Simulation summary

We ran PET-OMat-S (machine-learned potential) on ScInAlN₃ [P3m1] ((0001) biaxial strain, ε = +2%) and found that its E(ε) − E(0) is 12.12 meV/atom and its average of the two in-plane principal stresses (tension taken as positive) is 8.538 GPa.
When germanium(IV) selenide [I4̄2d] ((110) biaxial strain, ε = +1.5%) is calculated with DFT (r2SCAN), the E(ε) − E(0) is 1.485 meV/atom and the average of the two in-plane principal stresses (tension taken as positive) is 0.562 GPa.
When ordered In₀.₂₅Al₀.₇₅P₀.₇₅As₀.₂₅ [Pmm2] ((001) biaxial strain, ε = +1.5%) is calculated with DFT-LDA, the E(ε) − E(0) is 3.490 meV/atom and the average of the two in-plane principal stresses (tension taken as positive) is 1.690 GPa.
We ran WC on indium monophosphide (sheared by +1.2% between the [110] and [001] axes) and found that its E(ε) − E(0) is 0.492 meV/atom and its shear stress component is 0.515 GPa.
When ordered Ga₀.₅Al₀.₅As₀.₅Sb₀.₅ [Pmm2] ((001) biaxial strain, ε = -0.5%) is calculated with PET-OMAD-S (machine-learned potential), the E(ε) − E(0) is 0.344 meV/atom and the average of the two in-plane principal stresses (tension taken as positive) is -0.424 GPa.
When CdGa₄P₄Se [R3m] (uniaxial strain ∥ [0001]: -1%) is calculated with DFT (r2SCAN), the E(ε) − E(0) is 1.049 meV/atom and the uniaxial stress (tension positive) is -1.551 GPa.
When Cs2SrMg2S4 [C2/m] (-0.8% biaxial strain in the (001) plane) is calculated with MACE-MPA-0+D3(BJ) (machine-learned potential), the E(ε) − E(0) is 0.707 meV/atom and the average of the two in-plane principal stresses (tension taken as positive) is -0.495 GPa.
We ran r2SCAN0 on ordered In₀.₄Ga₀.₆As₀.₄Sb₀.₆ [R3m] (under biaxial strain of +1% in the (101̄0) plane, other dimensions fixed) and found that its E(ε) − E(0) is 2.822 meV/atom and its average of the two in-plane principal stresses (tension taken as positive) is 1.513 GPa.
When ordered Ga₀.₂₅Al₀.₇₅Sb₀.₂₅As₀.₇₅ [R3m] (uniaxial strain ∥ [11̄00]: -3.6%) is calculated with DFT (r2SCAN), the E(ε) − E(0) is 11.11 meV/atom and the uniaxial stress (tension positive) is -4.008 GPa.
We ran vdW-DF3-opt2 on ordered Hg₀.₅Zn₀.₅S₀.₅Te₀.₅ [I2₁2₁2₁] (uniaxial strain ∥ [001]: +1.5%) and found that its E(ε) − E(0) is 0.522 meV/atom and its uniaxial stress (tension positive) is 0.467 GPa.
When Ag₂HgSnS₂Se₂ [Fmm2] ((001) biaxial strain, ε = -1.2%) is calculated with BEEF-vdW, the E(ε) − E(0) is 0.941 meV/atom and the average of the two in-plane principal stresses (tension taken as positive) is -0.438 GPa.
When Cs3KLi2P2 [Pm] (+2.25% shear strain between [001] and [010]) is calculated with BEEF-vdW, the E(ε) − E(0) is 0.357 meV/atom and the shear stress component is 0.138 GPa.
When Cr2InB2 [Cmmm] (+1.5% uniaxial strain along [010]) is calculated with SevenNet-l3i5 (machine-learned potential), the E(ε) − E(0) is 0.830 meV/atom and the uniaxial stress (tension positive) is 1.578 GPa.
We ran DFT (PBEsol) on ordered AlAs₀.₅Sb₀.₅ [I4̄2d] ((001) biaxial strain, ε = +2.4%) and found that its E(ε) − E(0) is 7.971 meV/atom and its average of the two in-plane principal stresses (tension taken as positive) is 2.025 GPa.
When ordered Ga₀.₄Al₀.₆P₀.₈As₀.₂ [Imm2] (under biaxial strain of +2.4% in the (010) plane, other dimensions fixed) is calculated with DFT-LDA, the E(ε) − E(0) is 14.44 meV/atom and the average of the two in-plane principal stresses (tension taken as positive) is 4.575 GPa.
We ran r2SCAN+D3(BJ) on ordered Hf₀.₅Zr₀.₅S₁.₅Te₀.₅ [Cm] ((100) biaxial strain, ε = -0.75%) and found that its E(ε) − E(0) is 1.303 meV/atom and its average of the two in-plane principal stresses (tension taken as positive) is -1.061 GPa.